Computed values

Within harmonic transition-state theory on optB88-vdW//rev-vdW-DF2, the reaction OH* → H* + O* on Si-terminated PtSi(011) (axes b < a < c) (remark: the same calculation in rev-vdW-DF2 missed its lab check on barriers; the surface itself rearranges) is found to have a log10 of the backward rate constant in s⁻¹ (300 °C, per site at unit coverages) of 2.8.

the step HI* + F* → HF* + I* on the (0001) facet of Ru was studied in harmonic transition-state theory on rev-vdW-DF2 (remark: this method missed its lab check on barriers), where its log10 of the backward rate constant in s⁻¹ (300 °C, per site at unit coverages) equals -0.7.